DFT results

Formula	Functional	Remark	Reaction energy (each species adsorbed separately) [eV]
reaction Mo((CH3)3CN)2(N(CH3)2)* → Mo((CH3)3CN)(N(CH3)2)* + (CH3)3CN* on Mo(111)	rev-vdW-DF2	this method puts whole depositions too far uphill	-0.59